First-principles data

When chalcopyrite SnMgP2 is calculated with r2SCAN, the V/N is 24.9 Å³ per atom.
When Ga2AlP2As [P-3m1] (on the lattice of In2AlP2As) is calculated with HSE06 (remark: without LO-TO splitting), the highest Γ-point phonon frequency is 242 cm⁻¹.